Formula; Symmetry; Theory; Resistivity ρ at 300 K [μΩ-cm]; experimental value
ZrTaN; P4/nmm; r2SCAN; 21.0; -
FeRh4Si2; R-3m; PBEsol; 10.0; -
tetragonal WSi2; I4/mmm; r2SCAN; 10.0; resistivity 70 μΩ cm
TiNbMo; P3m1; r2SCAN; 30.0; -
FeNiPt4; Cmmm; PBEsol; 4.7; -
RuO3; P6_322; r2SCAN; 39.0; -
CaPd2As2; I4/mmm; r2SCAN; 27.0; -
Ru2MnGe; Fm-3m; PBEsol; 40.0; -
Sc2Rh3In; P-3m1; r2SCAN; 18.0; -
Fe3Pt4Ag; P4/mmm; PBEsol; 5.1; -
PtTe; R-3m; PBEsol + SOC; 15.0; -
Mg3PdAg2; P4/mmm; r2SCAN; 4.4; -